DFT results

a-InZnO (In:Zn = 1:5), Zn atom (bonded to 5 O; to 4 O without the defect; 3.92 Å from the defect) at an O vacancy (charge 0; the missing O was bonded to 4 Zn; nearest metals Zn at 1.6 Å, Zn at 1.8 Å, Zn at 1.8 Å, Zn at 2.2 Å and Zn at 2.7 Å)
functional: LAK on r2SCAN geometries
remark: such values missed their lab check; a learned potential made the glass; it may ionize in a larger cell
⁶⁷Zn NQCC (C_Q): 27.1 MHz

scandium and phosphorus co-doped Hf$_{0.5}$Zr$_{0.5}$O$_2$, antipolar orthorhombic phase (Pbca), at 3.12% and 3.12% of cation sites, respectively, stress-free, one quasi-random Hf15Zr15ScPO64 cell
functional: LDA
remark: not checked against measurements
total energy relative to the ferroelectric orthorhombic phase (Pca21): -2.2 meV per formula unit